Simulation summary

Q: What does PBEsol on HSE06 geometries give for an O vacancy (charge 0; 1.8 Å into the orthorhombic Hf0.5Zr0.5O2 from the interface; nearest its centre are Zr at 1.8 Å, Hf at 2.0 Å and Zr at 2.2 Å) in a stack of o-Hf₀.₅Zr₀.₅O₂(100) on a-SiO₂ (remark: atoms' shifts narrowly missed their lab check; one small model of the interface; the alloy is an ordered stand-in)?
A: The defect-induced initial-state Zr 3d core-level shift for one atom 3.4 Å from the defect center is 0.11 eV, the defect-induced initial-state Hf 4f core-level shift for one atom 3.4 Å from the defect center is -0.04 eV, the defect-induced initial-state O 1s core-level shift for one atom 3.6 Å from the defect center is 0.00 eV and the defect-induced initial-state O 1s core-level shift for one atom 3.7 Å from the defect center is 0.17 eV.